Crystal & Space group & System & Method & Result \\
\hline
RbHgF2Br(110) slab & P2_1/m & 15.6 Å thick film & HSE06 & calculated band gap 3.9 eV \\
Sc3Se & P1 & neutral V_Sc defect (13-fold site), 32-atom supercell, Sc-rich conditions & PET-OMat-S (machine-learned potential) & formation energy 1.1 eV \\